When the Mg₃Sb₂ (10-11) [P-3m1]/RuAs₂ (101) [Pnnm] heterojunction is calculated with r2SCAN+rVV10 with HSE06 band edges, the valence band offset E_v(Mg₃Sb₂) − E_v(RuAs₂) is 0.136 eV and the conduction band offset E_c(Mg₃Sb₂) − E_c(RuAs₂) is -0.345 eV. When Pm-3m SrTiO3(110) on P21/m ZrSe3(001) is calculated with r2SCAN+rVV10 with HSE06 band edges, the valence band offset E_v(SrTiO₃) − E_v(ZrSe₃) is -1.58 eV and the conduction band offset E_c(SrTiO₃) − E_c(ZrSe₃) is 0.813 eV.